DFT results

Task: estimate the r2SCAN result for LaRhSb [Pnma].
Answer: cell volume per atom 23.5 Å^3/atom

Task: estimate the r2SCAN result for AgLaSb₂ [#129].
Answer: ρ 7.57 g cm⁻³, E_compound − E_competing phases -74 meV/atom, cohesion energy 3.82 eV atom⁻¹ and total DOS at the Fermi energy 0.17 per eV per atom